r2SCAN+rVV10 with HSE06 band edges gives R-3 La4Ti3O12(01-12) deposited on P42/mnm titanium dioxide (101) a valence offset (film less substrate) of -0.53 eV and a conduction offset (film less substrate) of 0.60 eV. r2SCAN+rVV10 with HSE06 band edges gives P-1 magnesium pyrovanadate (001) deposited on P63/mmc molybdenum disulfide (0001) a valence offset (film less substrate) of -2.57 eV and a conduction offset (film less substrate) of 0.21 eV. r2SCAN+rVV10 with HSE06 band edges gives P-4m2 CdZnTe2(112) [zincblende (110)] deposited on P-4m2 InGaSb2(112) [zincblende (110)], coincidence cell 2 (remark: not checked against measurements) a valence offset (film less substrate) of -0.77 eV and a conduction offset (film less substrate) of 0.65 eV. r2SCAN+rVV10 with HSE06 band edges gives I-42d CuInSe2(110) on I-42d AgInS2(110), fit 2 (remark: not checked against measurements) a valence offset (film less substrate) of 0.62 eV and a conduction offset (film less substrate) of -0.09 eV. r2SCAN+rVV10 with dielectric-dependent hybrid r2SCAN band edges gives I-42d zinc silicon arsenide (110) deposited on I-42d zinc germanium arsenide (110) (remark: not checked against measurements) a valence offset (film less substrate) of -0.27 eV and a conduction offset (film less substrate) of 0.53 eV. r2SCAN+rVV10 with HSE06 band edges predicts that Pnma SrGd2O4(100) on P3121 BiPO4(0001) (remark: 4f levels left out) has a valence offset (film less substrate) of 0.78 eV. r2SCAN+rVV10 with HSE06 band edges predicts that Fm-3m neodymium nitride (100) deposited on I4/m barium calcium tungstate (001) (remark: 4f levels left out) has a valence offset (film less substrate) of 1.59 eV and a conduction offset (film less substrate) of -2.16 eV. r2SCAN+rVV10 with HSE06 band edges predicts that P-4m2 InGaP2(112) [zincblende (110)] deposited on Fm-3m rubidium selenide (110) has a valence offset (film less substrate) of 0.89 eV and a conduction offset (film less substrate) of 0.04 eV. r2SCAN+rVV10 with HSE06 band edges gives P63/mmc tungsten disulfide (0001) deposited on C2/c SrGa4O7(100) a valence offset (film less substrate) of 1.56 eV and a conduction offset (film less substrate) of -1.31 eV. r2SCAN+rVV10 with dielectric-dependent hybrid r2SCAN band edges predicts that I-42d zinc silicon arsenide (110) deposited on I-42d magnesium silicon arsenide (110) (remark: this method missed its lab check) has a valence offset (film less substrate) of 0.47 eV and a conduction offset (film less substrate) of 0.27 eV. r2SCAN+rVV10 predicts that I-42d silver gallium sulfide (101) deposited on I-42d silver aluminum sulfide (101) (remark: not checked against measurements) has a valence offset (film less substrate) of 0.27 eV and a conduction offset (film less substrate) of -0.67 eV. r2SCAN+rVV10 with HSE06 band edges predicts that P3221 silica(01-11) deposited on P3121 aluminum arsenate (01-12) has a valence offset (film less substrate) of 0.33 eV and a conduction offset (film less substrate) of 1.96 eV. r2SCAN+rVV10 with HSE06 band edges gives P63mc aluminum nitride (10-10) deposited on Pmn21 Cu2HgSiS4(110) a valence offset (film less substrate) of -1.92 eV and a conduction offset (film less substrate) of 2.09 eV. r2SCAN+rVV10 with HSE06 band edges gives I-42m Cu2HgSiTe4(001) on R-3m NaYS2(10-14) a valence offset (film less substrate) of 1.60 eV and a conduction offset (film less substrate) of -0.89 eV. r2SCAN+rVV10 with HSE06 band edges predicts that P-3m1 SrMg2As2(0001) deposited on Pnma bismuth sulfide (100) has a valence offset (film less substrate) of 1.35 eV. HSE06 predicts that I-42d CuAlSe2(101) on I-42d AgGaS2(101), fit 3 (remark: this method missed its lab check) has a valence offset (film less substrate) of 0.45 eV and a conduction offset (film less substrate) of 0.48 eV. r2SCAN+rVV10 gives F-43m aluminum antimonide (110) deposited on I-42d copper indium telluride (110), coincidence cell 2 (remark: this method missed its lab check) a valence offset (film less substrate) of -0.24 eV and a conduction offset (film less substrate) of 0.72 eV. HSE06 gives F-43m boron arsenide (100) deposited on F-43m beryllium sulfide (100), coincidence cell 3 (remark: this method missed its lab check) a valence offset (film less substrate) of 3.07 eV and a conduction offset (film less substrate) of 0.75 eV. r2SCAN+rVV10 with HSE06 band edges predicts that Fm-3m manganese(II) oxide (100) deposited on Pmn21 copper zinc silicon sulfide (110) has a valence offset (film less substrate) of -0.15 eV and a conduction offset (film less substrate) of 0.15 eV. r2SCAN+rVV10 with HSE06 band edges gives Pnnm iron diphosphide (001) deposited on C2/c niobium pentoxide (100) a valence offset (film less substrate) of 2.68 eV and a conduction offset (film less substrate) of 0.19 eV. r2SCAN+rVV10 with HSE06 band edges gives P3121 tellurium(10-10) deposited on P4/nmm bismuth oxyfluoride (001) a valence offset (film less substrate) of 2.52 eV. r2SCAN+rVV10 with HSE06 band edges predicts that Immm Sr2PdO3(001) deposited on P4/nmm lead chlorofluoride (001) has a valence offset (film less substrate) of 3.47 eV. r2SCAN+rVV10 with HSE06 band edges predicts that I41/a HfGeO4(001) on Fd-3m Y2Ti2O7(100) has a valence offset (film less substrate) of 0.28 eV and a conduction offset (film less substrate) of 2.02 eV. r2SCAN+rVV10 with HSE06 band edges predicts that I-42d CuBS2(103) deposited on Fddd RuAl2(111) has a valence offset (film less substrate) of -1.89 eV and a conduction offset (film less substrate) of 0.25 eV. r2SCAN+rVV10 with HSE06 band edges predicts that P-3m1 hafnium diselenide (0001) deposited on P63mc cadmium sulfide (11-20) has a valence offset (film less substrate) of 0.55 eV and a conduction offset (film less substrate) of -0.64 eV. r2SCAN+rVV10 with HSE06 band edges predicts that I4/mmm calcium peroxide (001) deposited on P21/m titanium trisulfide (001) has a valence offset (film less substrate) of -0.58 eV and a conduction offset (film less substrate) of 3.44 eV. r2SCAN+rVV10 with HSE06 band edges predicts that I4mm BST50(110) [perovskite (100)] deposited on Pm-3m potassium tantalate (100) has a valence offset (film less substrate) of 0.81 eV and a conduction offset (film less substrate) of 0.69 eV. r2SCAN+rVV10 with HSE06 band edges predicts that I4/mmm Ba4Sb2O(001) deposited on Pnma distrontium germanide (001) has a valence offset (film less substrate) of -0.61 eV and a conduction offset (film less substrate) of -0.44 eV. r2SCAN+rVV10 with HSE06 band edges predicts that Pna21 MgGeN2(100) on Pmc21 ScAlN2(010) [wurtzite (10-10)] has a valence offset (film less substrate) of 0.11 eV and a conduction offset (film less substrate) of 0.07 eV. r2SCAN+rVV10 with HSE06 band edges predicts that I-42m Cu2ZnGeSe4(001) on P42/mbc PdSe(001) has a valence offset (film less substrate) of 0.23 eV and a conduction offset (film less substrate) of 0.12 eV. HSE06 gives Fd-3m germanium(110) deposited on I-42d zinc germanium arsenide (110) (remark: not checked against measurements) a valence offset (film less substrate) of 0.49 eV and a conduction offset (film less substrate) of 0.16 eV. r2SCAN+rVV10 with HSE06 band edges predicts that P41212 TeO2(100) on P21/c La2SiO5(10-1) has a valence offset (film less substrate) of 0.22 eV and a conduction offset (film less substrate) of -1.90 eV.